- tetragonal (P42/nmc) phase of HfO2 doped with Ca on 3.12% of cation sites, with 1.56% of the O sites vacant for charge compensation, fully relaxed, single Hf31CaO63 SQS: DFT-r2SCAN (remark: not checked against measurements; the tetragonal cell is distorted, and is tetragonal only on average; the atoms moved further after the cell was relaxed, which leaves some stress) calculated electronic band gap (counting any defect levels) 4.74 eV
- reaction HCl* → Cl* + H* on Si-terminated C54-TiSi2(111) precovered with 8.8 Si per nm², slab area 1.36 × 10⁻¹⁴ cm² per cell: harmonic transition-state theory on RPBE//rev-vdW-DF2 base-10 logarithm of the forward reaction rate constant in s⁻¹ at 200 °C 7.5, base-10 logarithm of the forward reaction rate constant in s⁻¹ at 300 °C 8.2, base-10 logarithm of the forward reaction rate constant in s⁻¹ at 400 °C 8.8, base-10 logarithm of the per-site reverse rate constant in s⁻¹ at 300 °C and unit coverages 1.5, log10 of the reactive sticking coefficient at 300 °C -6.4